First-principles data

lanthanum oxynitrate (LaO(NO3)) (Pcca, No. 54), (101) surface by HSE06, with the vacuum from r2SCAN -> ionisation energy by HSE06 7.54 eV, electron affinity by HSE06 2.79 eV
LiAlTe2 (I-42d), (110) surface, against: water by HSE06, as a correction to r2SCAN+rVV10 -> ionisation energy by HSE06 6.10 eV, electron affinity by HSE06 3.16 eV
BaCu2TiS4 (P222_1, No. 17), (001) surface, atoms: as cut by HSE06, as a correction to r2SCAN+rVV10 -> ionisation energy by HSE06 1.83 eV, electron affinity by HSE06 -0.37 eV
ZnIn2Te4 (I-4), (110) surface by HSE06, with the vacuum from r2SCAN+rVV10 -> ionisation energy by HSE06 6.31 eV, electron affinity by HSE06 4.58 eV
CaU2O2Cl10 (P-1), (001) surface by HSE06, as a correction to r2SCAN+rVV10 -> ionisation energy by HSE06 8.88 eV
Cs3TlNi2Te4 (Cmcm), (110) surface by HSE06, as a correction to r2SCAN (remark: the crystal distorts in a learned potential) -> ionisation energy by HSE06 3.48 eV, electron affinity by HSE06 1.92 eV
Cu2Al2TeSe3 (Fmm2, No. 42), (112) surface by HSE06, as a correction to r2SCAN+rVV10 (remark: a learned potential puts a cut that couldn't be used 0.12 J/m² lower) -> ionisation energy by HSE06 5.54 eV, electron affinity by HSE06 at the most stable face 3.71 eV
Li2VF6 (R-3, No. 148), (0001) surface by HSE06, as a correction to r2SCAN+rVV10 -> ionisation energy by HSE06 9.39 eV, electron affinity by HSE06 at the most stable face 6.01 eV
CaGdGaHfO6 (Pc, No. 7), (010) surface, against: GaN by HSE06, as a correction to r2SCAN -> ionisation energy by HSE06 7.64 eV, electron affinity by HSE06 1.06 eV
AlGe2AsO8 (Cmmm, No. 65), (010) surface by HSE06, as a correction to r2SCAN (remark: about 0.5 eV more on a face of like energy) -> ionisation energy by HSE06 9.16 eV, electron affinity by HSE06 5.55 eV
Li3As4O12 (P-1, No. 2), (001) surface by HSE06, as a correction to r2SCAN+rVV10 -> ionisation energy by HSE06 10.51 eV, electron affinity by HSE06 at the most stable face 6.01 eV
TlGaO2(OH)2 (P2_1/c, No. 14), (001) surface by HSE06, as a correction to r2SCAN+rVV10 -> ionisation energy by HSE06 7.83 eV, electron affinity by HSE06 at the most stable face 5.06 eV
aluminum monotelluride (AlTe) (C2/m, No. 12), (20-1) surface by HSE06, as a correction to r2SCAN+rVV10 -> ionisation energy by HSE06 5.10 eV, electron affinity by HSE06 3.26 eV
CuIn2(AsF6)F8 (P-1, No. 2), (001) surface by HSE06, as a correction to r2SCAN+rVV10 -> ionisation energy by HSE06 12.29 eV, electron affinity by HSE06 at the most stable face 9.39 eV
Cs6Mg5As4S2 (Ibam, No. 72), (100) surface by HSE06, as a correction to r2SCAN+rVV10 -> ionisation energy by HSE06 2.02 eV, electron affinity by HSE06 at the most stable face -0.35 eV
PbMnF8 (C2/m, No. 12), (100) surface by HSE06, as a correction to r2SCAN+rVV10 -> ionisation energy by HSE06 11.49 eV, electron affinity by HSE06 at the most stable face 7.37 eV